DFT results

4H-SiC, sulfur-beryllium pair (S_C–Be_Si), 4H polytype, charge +1, spin 1/2, on the hexagonal site of Si and the quasi-cubic site of C, about C1 symmetry, nucleus: Si with 4 C at 1.87 to 1.90 Å, 1.87 Å from the atom with the most spin by HSE06 (remark: the isotropic part lacks core polarization) → ²⁹Si isotropic hyperfine coupling constant 26.9 MHz, ²⁹Si anisotropic HFCC A_aniso (A∥ = A_iso + 2A_aniso) -1.68 MHz